DFT results

## amorphous In-Ga oxide (In:Ga = 1:1), Ga atom (bonded to 4 O; 3.45 Å from the defect) at interstitial H (charge +1; as a hydroxyl; nearest metals In at 2.6 Å, In at 2.7 Å, Ga at 2.8 Å, In at 2.8 Å and Ga at 2.9 Å)
LAK on r2SCAN geometries results
remark: such values missed their lab check; a learned potential made the glass
⁷¹Ga quadrupolar coupling constant C_Q: -6.8 MHz

## amorphous In-Ga-Zn oxide (In:Ga:Zn = 1:4:1), Ga atom (bonded to 5 O at 1.83 to 2.02 Å), defect-free, quenched sample 1
DFT (r2SCAN) results
remark: such values missed their lab check; a learned potential made the glass
⁷¹Ga quadrupolar coupling constant C_Q: -18.7 MHz
asymmetry parameter of the nuclear quadrupole interaction: 0.67

## amorphous In-Ga-Zn oxide (In:Ga:Zn = 4:1:1), Ga atom (with a share of the trapped electrons; neighbours O at 1.90, 1.92 and 1.97 Å; nearest metal Ga at 2.80 Å; 1.55 Å from the defect) at an O vacancy (charge 0; the missing O was bonded to 2 In and 2 Ga; nearest metals Ga at 1.5 Å, Ga at 1.7 Å, In at 2.3 Å, In at 2.4 Å and Ga at 3.4 Å)
DFT (r2SCAN) results
remark: such values missed their lab check; a learned potential made the glass; the structure isn't a minimum in HSE06
⁷¹Ga quadrupolar coupling constant C_Q: 15.6 MHz
asymmetry parameter of the nuclear quadrupole interaction: 0.44

## amorphous InGaZnO4 (cooled at 3 K/ps), Ga atom (bonded to 5 O at 1.85 to 2.13 Å), defect-free, quenched sample 5
r2SCAN with semicore states results
remark: such values missed their lab check; a learned potential made the glass
⁷¹Ga quadrupolar coupling constant C_Q: 27.8 MHz

## amorphous gallium zinc oxide with an atomic Ga:Zn ratio of 5:1, Ga atom (bonded to 4 O; to 5 O without the defect; 3.82 Å from the defect) at interstitial H (charge -1; as H on metal; nearest metals Ga at 1.5 Å, Ga at 1.8 Å, Ga at 3.0 Å, Ga at 3.1 Å and Ga at 3.2 Å)
DFT (r2SCAN) results
remark: such values missed their lab check; a learned potential made the glass; usually not the lowest form at this charge
⁷¹Ga quadrupolar coupling constant C_Q: 14.8 MHz
asymmetry parameter of the nuclear quadrupole interaction: 0.31

## amorphous Ga₂O₃, Ga atom (bonded to 4 O; 3.74 Å from the defect) at an O vacancy (charge 0; the missing O was bonded to 3 Ga; nearest metals Ga at 1.5 Å, Ga at 1.6 Å, Ga at 2.2 Å, Ga at 3.4 Å and Ga at 3.5 Å)
DFT (r2SCAN) results
remark: such values missed their lab check; a learned potential made the glass
⁷¹Ga quadrupolar coupling constant C_Q: 25.6 MHz
asymmetry parameter of the nuclear quadrupole interaction: 0.14

## amorphous Ga-Zn oxide (Ga:Zn = 1:1), Ga atom (bonded to 4 O at 1.83 to 1.87 Å) (the higher in coupling of 2 such), defect-free, quenched sample 2
LAK on r2SCAN geometries results
remark: such values missed their lab check; a learned potential made the glass; the sign means little, as η is near 1
⁷¹Ga quadrupolar coupling constant C_Q: -6.6 MHz

## non-crystalline In–Ga–Zn oxide with [In]:[Ga]:[Zn] = 2:2:1, Ga atom (bonded to 5 O at 1.93 to 1.96 Å), defect-free, quenched sample 8
LAK on r2SCAN geometries results
remark: such values missed their lab check; a learned potential made the glass
⁷¹Ga quadrupolar coupling constant C_Q: 20.8 MHz

## non-crystalline In–Ga–Zn oxide with [In]:[Ga]:[Zn] = 1:1:4, Ga atom (bonded to 4 O; 2.97 Å from the defect) at an O vacancy (charge +2; the missing O was bonded to 1 In and 3 Zn; nearest metals In at 1.6 Å, Zn at 2.5 Å, Zn at 2.5 Å, Zn at 2.7 Å and Ga at 3.0 Å)
LAK on r2SCAN geometries results
remark: such values missed their lab check; a learned potential made the glass
⁷¹Ga quadrupolar coupling constant C_Q: 9.2 MHz

## non-crystalline In–Ga–Zn oxide with [In]:[Ga]:[Zn] = 1:1:2, Ga atom (bonded to 4 O; 3.84 Å from the defect) at interstitial H (charge +1; as a hydroxyl; nearest metals Ga at 2.4 Å, Zn at 2.6 Å, Zn at 2.8 Å, Ga at 2.8 Å and In at 3.0 Å)
DFT (r2SCAN) results
remark: such values missed their lab check; a learned potential made the glass; the sign means little, as η is near 1
⁷¹Ga quadrupolar coupling constant C_Q: 18.2 MHz
asymmetry parameter of the nuclear quadrupole interaction: 0.93

## non-crystalline In–Ga–Zn oxide with [In]:[Ga]:[Zn] = 3:1:1, Ga atom (bonded to 4 O; 2.46 Å from the defect) at interstitial H (charge -1; as a hydroxyl; nearest metals Ga at 2.5 Å, In at 2.7 Å, In at 3.0 Å, In at 3.0 Å and In at 3.3 Å)
HSE06 on r2SCAN geometries results
remark: such values missed their lab check; a learned potential made the glass; it may ionize in a larger cell; metals trap two of the electrons, and in HSE06 such forms are almost never as stable as charge +1; includes a lasting rearrangement of the glass
⁷¹Ga quadrupolar coupling constant C_Q: 10.3 MHz

## non-crystalline In–Ga–Zn oxide with [In]:[Ga]:[Zn] = 1:3:2, Ga atom (bonded to 4 O at 1.80 to 1.89 Å), defect-free, quenched sample 3
LAK on r2SCAN geometries results
remark: such values missed their lab check; a learned potential made the glass
⁷¹Ga quadrupolar coupling constant C_Q: 22.2 MHz